Simulation summary

According to PET-OMat-S (machine-learned potential), Ti5Ru4Zn (P4/mmm, No. 123) (remark: without LO-TO splitting) has a highest phonon wavenumber at q = 0 (without LO–TO splitting) of 351 1/cm.